Simulation summary

| Crystal | Space group | Case | lab value | Method | Result |
|---|---|---|---|---|---|
| monoclinic CuFeO(PO4) | C2/c, #15 | double counting: following, kelvin: 600 | - | PBEsol+DMFT at 600 K | magnetic ions' share of the states at the poorer edge of the gap by DMFT, taken as 0 if there is no gap or a wide band sets it 4 % |
| orthorhombic MnGa2As3 | Imm2, #44 | - | - | r2SCAN | volume 23 Å³/atom |
| C15 ytterbium dialuminide | - | - | density = 6.168 g/cm³ (X-ray density) | r2SCAN | density 6.29 g/cm³; energy above competing phases -58 meV/atom; cohesive energy 3.56 eV/atom; states at Fermi level 0.82 per eV per atom |
| hexagonal Na2SnTaN3 | P63mc, #186 | - | - | r2SCAN | formation energy -0.7 eV/atom |